First-principles data

Cu<sub>2</sub>InSiSr<sub>2</sub> [#99] | r²SCAN+SOC | mean atomic volume 24.0 Å³/atom